First-principles data

- Na3Sc2SbS6 (C2/m): DFT (r2SCAN) calculated direct gap Eg^dir 2.28 eV, calculated fundamental gap including spin–orbit effects 2.00 eV